Computed values

## an isolated pair of neutral Fe and Os atoms, lowest electronic state found, relative to the separate atoms
scalar-relativistic MP2 results
remark: not checked against measurements
interatomic potential energy U(r) at r = 0.3 Å: 10790.7 eV
interatomic potential energy U(r) at r = 0.35 Å: 7142.0 eV

## AlN [P63mc], Si on Al's site at the threading edge (a-type) dislocation, Burgers vector 1/3⟨11-20⟩, line along [0001], glide plane (1-100), core structure: 4 ring, one defect per 10.0 Å of line
DFT (r2SCAN) results
remark: not checked against measurements
(+1/0) transition level above the bulk valence band maximum for the defect at the dislocation core: 2.74 eV
(0/-1) transition level above the bulk valence band maximum for the defect at the dislocation core: 3.06 eV

## Ir(111)-(2×2) with 0.25 ML of O in fcc sites, Cl atom (bonded to Al, and to Ir of the surface) of intact adsorbed AlMe2Cl, surface coverage 0.98 nm⁻²
PBEsol ΔSCF on r2SCAN+rVV10 geometries results
remark: its lab check passed, but had no case like this; at best metastable, as a reacted form is lower
Cl 2p3/2 core-electron binding energy (CEBE) from EF on a scale anchored to one measured line: 198.26 eV

## HF2⁻ attack on a Si(CH3)2(NH2)-NHSiH3 cluster representing SiCN with Si–N bond rupture in aqueous medium, associative pathway, 3 additional explicit waters, etchant concentration 1 mol/L
LC-ωPBE-D3(BJ)/SMD//B3LYP-D4 results
remark: this method missed its lab check
reactant-complex free energy at 25 °C, referenced to the free reactants: 10.9 kJ mol⁻¹
ΔG‡(TS1) vs. separated reactants (Si–F formation, 25 °C): 58.0 kJ mol⁻¹
Gibbs free energy at 25 °C of adduct intermediate Int1 referenced to the infinitely separated reactants: -7.1 kJ mol⁻¹
relative Gibbs energy of the adduct INT2 (25 °C, separated reactants as zero): 67.1 kJ mol⁻¹
relative Gibbs energy of the post-reaction complex (25 °C, separated reactants as zero): -12.8 kJ mol⁻¹

## gaseous AsH2(NMe2), name: (dimethylamino)arsine
ωB97X-D3(BJ) results
Hirshfeld atomic charge of As: 0.17 e
q_min (Hirshfeld, one terminal H on central As): -0.04 e
most positive Hirshfeld partial charge on a single terminal H at the As centre: -0.02 e
Hirshfeld charge on the NMe2 ligand: -0.12 e

## polar orthorhombic Hf0.25Zr0.75O2 (S.G. 29, Pca21), 4.69% O site vacancies, uncompensated, fully relaxed, single Zr24Hf8O61 SQS
DFT-LDA results
remark: not checked against measurements
VRH bulk modulus: 208 GPa
arithmetic mean of the Voigt and Reuss shear moduli: 106 GPa

## gas-phase ion-pair formation e⁻ + SnCl3(acac) → SnCl2(acac)⁺ + Cl⁻ + e⁻, acac: acetylacetonato
B2GP-PLYP-D3(BJ)//ωB97X-D3(BJ) results
remark: not checked against measurements
reaction threshold energy from thermochemistry at 0 K: 6.55 eV

## amorphous InGaZnO4 of low density (5.24 g/cm³), O vacancy (charge +1; the missing O was bonded to 2 In and 1 Ga; nearest metals In at 1.9 Å, In at 2.0 Å, Ga at 2.1 Å, Ga at 2.9 Å and In at 3.5 Å)
LAK on r2SCAN geometries results
remark: not checked against measurements; a learned potential made the glass; this form is never the stable one in HSE06
square root of the second central moment of the full EPR spectrum due to In, Ga and H hyperfine interactions: 270.3 mT
second-moment width √M2 of the full In, Ga and H ESR hyperfine envelope omitting the nucleus with the largest share of M2: 103.6 mT
spin participation number divided by the number of atoms in the cell (N ≈ 170): 0.054